Computed values

- HgZnSeTe (space group P3m1), (11-20) surface, 4.3 Å film: DFT-r2SCAN mean nearest-neighbour distance 2.478 angstrom, slab thickness between the outermost nuclei 2.620 angstrom, shortest interatomic distance 2.381 angstrom